Simulation summary

Compound  Case  Method  q$_{Bader}$ of the reacting Ti atom at the transition state [e]  q$_{Bader}$ of the reacting C atom at the transition state [e]  q$_{Bader}$ of the reacting O atom at the transition state [e]
TiN(100) (clean surface)  reaction C2H3O2* → C2H3O* + O* at a full inhibitor layer of acetic acid (bound by AcOH → C2H3O2* + ½ H2; 5.6 per nm²), lateral cell area: 1.78 nm²  r2SCAN+rVV10  1.93  0.69  -0.93